DFT results

Formula	Method	Remark	Segregation energy relative to the most stable site in bulk Ru (negative = favourable) [eV]
Nb diffusion along the (11-22)[1-100] symmetric tilt grain boundary in hcp Ru	r2SCAN	this method missed its lab check	-0.35